Simulation summary

According to ωB97M-V/SMD//B3LYP-D4 with no outer waters, the binding of neutral C3H6O3 to [TaO(OH)3(H2O)2] in water yielding [Ta(C3H4O3)(OH)3(H2O)] and 2 H2O (ligand, in any protonation state: L-lactate) (remark: not checked against measurements, and ωB97M-V/SMD's mean absolute error on binding constants is 8.1 log units) has a log10 of the equilibrium constant at 25 °C of 10.0 and a standard Gibbs energy of reaction at 25 °C of -57.0 kJ/mol.
According to PBE0-D3(BJ)/SMD//B3LYP-D4 with 12 explicit outer waters, [Sn(OH)6]²⁻(aq) + Cl⁻(aq) + H⁺(aq) ⇌ [SnCl(OH)5]²⁻(aq) + H2O (remark: not checked against measurements, and ωB97M-V/SMD's mean absolute error on binding constants is 1.8 log units) has a log10 of the equilibrium constant at 25 °C of 5.5.
According to ωB97M-V/C-PCM//B3LYP-D4 with no outer waters, the aqueous-phase ligand exchange between [WO2(OH)2(H2O)2] and C2H4O2 yielding [WO2(C2H4O2)(OH)2(H2O)] + H2O (ligand, in any protonation state: acetate) (remark: not checked against measurements, and ωB97M-V/SMD's mean absolute error on binding constants is 8.1 log units) has a log10 of the equilibrium constant at 25 °C of 1.2.
According to LC-ωPBE-D3(BJ)/SMD//B3LYP-D4 with no outer waters, the aqueous-phase ligand exchange between [MoO(O2)2(H2O)2] and H2O2 yielding [MoO(H2O2)(O2)2(H2O)] + H2O (ligand, in any protonation state: peroxide) (remark: not checked against measurements, and ωB97M-V/SMD's mean absolute error on binding constants is 8.1 log units) has a log10 of the equilibrium constant at 25 °C of -3.0.
At the ωB97M-V/SMD//B3LYP-D4 with no outer waters and a literature proton hydration energy level, the aqueous equilibrium [SbCl2(OH)2]⁻ + Cl⁻ + H⁺ ⇌ [SbCl3(OH)]⁻ + H2O (remark: not checked against measurements, and ωB97M-V/SMD's mean absolute error on binding constants is 8.1 log units) shows a log10 of the equilibrium constant at 25 °C of 6.2 and a standard Gibbs energy of reaction at 25 °C of -35.3 kJ/mol.
According to r2SCAN-D4/SMD//B3LYP-D4 with 12 explicit outer waters, the solution-phase exchange [Ge(OH)5]⁻ + HF ⇄ [GeF(OH)4]⁻ + H2O (solvent: water) (remark: not checked against measurements, and ωB97M-V/SMD's mean absolute error on binding constants is 1.8 log units) has a log10 of the equilibrium constant at 25 °C of 4.1.
According to PBE0-D3(BJ)/SMD//B3LYP-D4 with 12 explicit outer waters, the aqueous equilibrium [Sb(OH)4]⁻ + C2H2O4 ⇌ [Sb(C2O4)(OH)2]⁻ + 2 H2O (ligand, in any protonation state: oxalate) (remark: not checked against measurements, and ωB97M-V/SMD's mean absolute error on binding constants is 1.8 log units) has a log10 of the equilibrium constant at 25 °C of 15.6.
At the DLPNO-CCSD(T)/CBS//B3LYP-D4 plus ωB97M-V/SMD solvation with no outer waters and a literature proton hydration energy level, the binding of HSO4⁻ to [Sn(OH)4(H2O)2] in water with uptake of one H⁺ to form [Sn(SO4)(OH)2(H2O)3] and H2O (ligand, in any protonation state: sulfate) (remark: not checked against measurements, and ωB97M-V/SMD's mean absolute error on binding constants is 8.1 log units) shows a log10 of the equilibrium constant at 25 °C of 4.7.
According to LC-ωPBE-D3(BJ)/SMD//B3LYP-D4 with no outer waters, [MoO2F3(OH)]²⁻ + HF ⇌ [MoO2F4]²⁻ + H2O in water (remark: not checked against measurements, and ωB97M-V/SMD's mean absolute error on binding constants is 8.1 log units) has a log10 of the equilibrium constant at 25 °C of 8.5.
According to LC-ωPBE-D3(BJ)/SMD//B3LYP-D4 with no outer waters, the aqueous-phase ligand exchange between [Si(OH)4] and HF yielding [SiF(OH)3] + H2O (remark: not checked against measurements, and ωB97M-V/SMD's mean absolute error on binding constants is 8.1 log units) has a log10 of the equilibrium constant at 25 °C of 6.3.
According to PBE0-D3(BJ)/SMD//B3LYP-D4 with 12 explicit outer waters, the aqueous-phase ligand exchange between [WO2(C2H4NO2)(OH)(H2O)] and C2H5NO2 yielding [WO2(C2H4NO2)(C2H5NO2)(OH)] + H2O (ligand, in any protonation state: glycinate) (remark: not checked against measurements, and ωB97M-V/SMD's mean absolute error on binding constants is 1.8 log units) has a log10 of the equilibrium constant at 25 °C of -1.8.
According to r2SCAN-D4/SMD//B3LYP-D4 with 12 explicit outer waters, the aqueous equilibrium [Sb(OH)3] + C4H6O6 ⇌ [Sb(C4H4O6)(OH)(H2O)2] (ligand, in any protonation state: L-tartrate) (remark: not checked against measurements, and ωB97M-V/SMD's mean absolute error on binding constants is 1.8 log units) has a log10 of the equilibrium constant at 25 °C of 4.4.
According to ωB97M-V/SMD//B3LYP-D4 with 12 explicit outer waters plus a DLPNO-CCSD(T) correction found without them, the solution-phase exchange [MoO2(HPO4)(OH)(H2O)2]⁻ + H3PO4 ⇄ [MoO2(H2PO4)2(OH)(H2O)]⁻ + H2O (solvent: water) (ligand, in any protonation state: phosphate) (remark: not checked against measurements, and ωB97M-V/SMD's mean absolute error on binding constants is 1.8 log units) has a log10 of the equilibrium constant at 25 °C of 1.3.
At the LC-ωPBE-D3(BJ)/SMD//B3LYP-D4 with no outer waters level, the aqueous-phase ligand exchange between [Hf(OH)4(H2O)2] and C3H4O4 yielding [Hf(C3H2O4)(OH)2(H2O)3] + H2O (ligand, in any protonation state: malonate) (remark: not checked against measurements, and ωB97M-V/SMD's mean absolute error on binding constants is 8.1 log units) shows a log10 of the equilibrium constant at 25 °C of 9.1.
According to ωB97M-V/SMD//B3LYP-D4 with 12 explicit outer waters, the reaction of [TiO(H2O)5]²⁺ with H3PO4 in water to give [TiO(H3PO4)(H2O)4]²⁺ and H2O (ligand, in any protonation state: phosphate) (remark: not checked against measurements, and ωB97M-V/SMD's mean absolute error on binding constants is 1.8 log units) has a log10 of the equilibrium constant at 25 °C of -0.1 and a standard Gibbs energy of reaction at 25 °C of 0.6 kJ/mol.
At the PBE0-D3(BJ)/SMD//B3LYP-D4 with no outer waters level, the binding of neutral C2H2O4 to [WO2(OH)2(H2O)2] in water yielding [WO(C2O4)(OH)2(H2O)] and 2 H2O (ligand, in any protonation state: oxalate) (remark: not checked against measurements, and ωB97M-V/SMD's mean absolute error on binding constants is 8.1 log units) shows a log10 of the equilibrium constant at 25 °C of 5.2.
At the ωB97M-V/C-PCM//B3LYP-D4 with no outer waters level, the aqueous equilibrium [Ge(OH)5]⁻ + C6H6O2 ⇌ [Ge(C6H4O2)(OH)3]⁻ + 2 H2O (ligand, in any protonation state: catecholate) (remark: not checked against measurements, and ωB97M-V/SMD's mean absolute error on binding constants is 8.1 log units) shows a log10 of the equilibrium constant at 25 °C of 9.8.
According to PBE0-D3(BJ)/SMD//B3LYP-D4 with no outer waters and a literature proton hydration energy, the aqueous equilibrium [TiO(H2O)5]²⁺ + Cl⁻ + H⁺ ⇌ [TiCl(OH)(H2O)4]²⁺ + H2O (remark: not checked against measurements, and ωB97M-V/SMD's mean absolute error on binding constants is 8.1 log units) has a log10 of the equilibrium constant at 25 °C of 0.8.
At the ωB97M-V/SMD//B3LYP-D4 with 12 explicit outer waters level, the binding of neutral C3H4O4 to [TaO(OH)3(H2O)2] in water yielding [Ta(C3H2O4)(OH)3(H2O)] and 2 H2O (ligand, in any protonation state: malonate) (remark: not checked against measurements, and ωB97M-V/SMD's mean absolute error on binding constants is 1.8 log units) shows a log10 of the equilibrium constant at 25 °C of 5.0 and a standard Gibbs energy of reaction at 25 °C of -28.4 kJ/mol.
At the ωB97M-V/C-PCM//B3LYP-D4 with no outer waters level, the binding of neutral C3H7NO3 to [TaO(OH)3(H2O)2] in water yielding [Ta(C3H6NO3)(OH)4] and 2 H2O (ligand, in any protonation state: L-serinate) (remark: not checked against measurements, and ωB97M-V/SMD's mean absolute error on binding constants is 8.1 log units) shows a log10 of the equilibrium constant at 25 °C of 12.7.
According to r2SCAN-D4/SMD//B3LYP-D4 with 12 explicit outer waters, the binding of neutral C6H6O2 to [Ti(C6H4O2)(OH)2(H2O)2] in water yielding [Ti(C6H4O2)2(H2O)2] and 2 H2O (ligand, in any protonation state: catecholate) (remark: not checked against measurements, and ωB97M-V/SMD's mean absolute error on binding constants is 1.8 log units) has a log10 of the equilibrium constant at 25 °C of 6.9.
At the r2SCAN-D4/SMD//B3LYP-D4 with 12 explicit outer waters level, the solution-phase exchange [Sb(HO2)(OH)5]⁻ + H2O2 ⇄ [Sb(HO2)2(OH)4]⁻ + H2O (solvent: water) (ligand, in any protonation state: peroxide) (remark: not checked against measurements, and ωB97M-V/SMD's mean absolute error on binding constants is 1.8 log units) shows a log10 of the equilibrium constant at 25 °C of 1.0.
According to r2SCAN-D4/SMD//B3LYP-D4 with 12 explicit outer waters, the aqueous complexation reaction [Ge(OH)6]²⁻ + C4H6O6 = [Ge(C4H3O6)(OH)3]²⁻ + 3 H2O (ligand, in any protonation state: L-tartrate) (remark: not checked against measurements, and ωB97M-V/SMD's mean absolute error on binding constants is 1.8 log units) has a log10 of the equilibrium constant at 25 °C of 14.9.
At the ωB97M-V/SMD//B3LYP-D4 with no outer waters level, the aqueous equilibrium [Ru(OH)4(H2O)2] + H2O2 ⇌ [Ru(HO2)(OH)3(H2O)2] + H2O (ligand, in any protonation state: peroxide) (remark: not checked against measurements, and ωB97M-V/SMD's mean absolute error on binding constants is 8.1 log units) shows a log10 of the equilibrium constant at 25 °C of 4.3 and a standard Gibbs energy of reaction at 25 °C of -24.4 kJ/mol.
According to r2SCAN-D4/SMD//B3LYP-D4 with 12 explicit outer waters, the aqueous ligand substitution [TaO(OH)3(H2O)2] + H⁺ + Br⁻ → [TaBr(OH)4(H2O)] + H2O (remark: not checked against measurements, and ωB97M-V/SMD's mean absolute error on binding constants is 1.8 log units) has a log10 of the equilibrium constant at 25 °C of -5.0.
According to PBE0-D3(BJ)/SMD//B3LYP-D4 with 12 explicit outer waters, the aqueous-phase substitution reaction [VO2(H2O)4]⁺ + H2O2 → [VO(O2)(H2O)4]⁺ + H2O (ligand, in any protonation state: peroxide) (remark: not checked against measurements, and ωB97M-V/SMD's mean absolute error on binding constants is 1.8 log units) has a log10 of the equilibrium constant at 25 °C of 6.6.
According to ωB97M-V/SMD//B3LYP-D4 with 12 explicit outer waters, the solution-phase exchange [SbF2(OH)2]⁻ + HF ⇄ [SbF3(OH)]⁻ + H2O (solvent: water) (remark: not checked against measurements, and ωB97M-V/SMD's mean absolute error on binding constants is 1.8 log units) has a log10 of the equilibrium constant at 25 °C of 2.6 and a standard Gibbs energy of reaction at 25 °C of -14.6 kJ/mol.
At the ωB97M-V/C-PCM//B3LYP-D4 with no outer waters level, the aqueous complexation of [TaF4(OH)(H2O)] by HF to produce [TaF5(H2O)2] (remark: not checked against measurements, and ωB97M-V/SMD's mean absolute error on binding constants is 8.1 log units) shows a log10 of the equilibrium constant at 25 °C of -1.3.
According to ωB97M-V/SMD//B3LYP-D4 with 12 explicit outer waters, the binding of neutral C6H5NO2 to [WO2(OH)2(H2O)2] in water yielding [WO2(C6H4NO2)(OH)(H2O)] and 2 H2O (ligand, in any protonation state: picolinate) (remark: not checked against measurements, and ωB97M-V/SMD's mean absolute error on binding constants is 1.8 log units) has a log10 of the equilibrium constant at 25 °C of 1.9 and a standard Gibbs energy of reaction at 25 °C of -10.8 kJ/mol.
According to DLPNO-CCSD(T)/CBS//B3LYP-D4 plus ωB97M-V/SMD solvation with no outer waters and a literature proton hydration energy, the aqueous ligand substitution [SnCl(OH)3(H2O)2] + H⁺ + Cl⁻ → [SnCl2(OH)2(H2O)2] + H2O (remark: not checked against measurements, and ωB97M-V/SMD's mean absolute error on binding constants is 8.1 log units) has a log10 of the equilibrium constant at 25 °C of 10.1.
At the ωB97M-V/C-PCM//B3LYP-D4 with no outer waters level, the aqueous equilibrium [WO4]²⁻ + C2H4O2 + H2O ⇌ [WO2(C2H3O2)(OH)3]²⁻ (ligand, in any protonation state: acetate) (remark: not checked against measurements, and ωB97M-V/SMD's mean absolute error on binding constants is 8.1 log units) shows a log10 of the equilibrium constant at 25 °C of 0.5.
At the ωB97M-V/SMD//B3LYP-D4 with 12 explicit outer waters level, the aqueous-phase ligand exchange between [TaO(OH)3(H2O)2] and C6H6O yielding [Ta(C6H5O)(OH)4(H2O)] + H2O (ligand, in any protonation state: phenolate) (remark: not checked against measurements, and ωB97M-V/SMD's mean absolute error on binding constants is 1.8 log units) shows a log10 of the equilibrium constant at 25 °C of 2.5 and a standard Gibbs energy of reaction at 25 °C of -14.1 kJ/mol.